Calculated properties

We ran LDA (VWN) on NbNiGe [#139] and found that its DOS within ~0.2 eV of E_F is 0.707 states/eV per atom. We ran TASK on AlGaSnI6 [#146] and found that its calculated energy band gap is 3.1 eV. When HfSi2 [P6222] (on the lattice of VSi2) is calculated with r2SCAN, the calculated energy band gap is 0.0 eV. Experimentally, unstrained HfSi2 (Cmcm) has a band gap of 0 eV (metallic, no gap). We ran r2SCAN on beta-beryllium monoxide (biaxially strained by +4.5% in the (110) plane) and found that its perpendicular strain ε_⊥ along the (110) normal is -2.186 %.